r2SCAN run on Ca5Ga2N4 [Cmce, orthorhombic] finished: density of states at the Fermi energy = 0.22 per eV per atom